Compound & Symmetry & Functional & K$_{0}$ [GPa] \\
\hline
SrSn5 & P6/mmm & SOGGA11 & 39 \\
monoclinic BAl$_{3}$P$_{3}$As & Pm & GFN1-xTB (tight binding) & 82 \\
monoclinic TaB$_{3}$ & C2/m & DFT (PBEsol) & 252 \\
tetragonal HfAu$_{2}$In & P4/mmm & DFT (PBEsol) & 116 \\